| crystal | symmetry | functional | undoped Seebeck coefficient (900 K) [μV/K] |
|---|---|---|---|
| rhombohedral InS | R3m | r2SCAN+SOC | -289 |